First-principles data

LaSnBO5 [P31] by r2SCAN meta-GGA -> lattice thermal conductivity along the a axis at 300 K from the Boltzmann transport equation with r2SCAN 1.35 W/mK, b-axis κ_l at T = 300 K obtained by solving the BTE with the r²SCAN functional 1.35 W/mK, lattice thermal conductivity along [001] at 300 K obtained by solving the BTE with r2SCAN force constants 2.46 W/mK, MFP below which phonons contribute 50% of κ_lat at 300 K (r²SCAN, BTE) 14.9 nm, direction-averaged phonon thermal conductivity of the isotopically pure crystal at 300 K from the Boltzmann transport equation with r2SCAN 1.73 W/mK, four-phonon scattering fraction for heat-carrying modes at 300 K from the Boltzmann transport equation with r2SCAN 14.8 %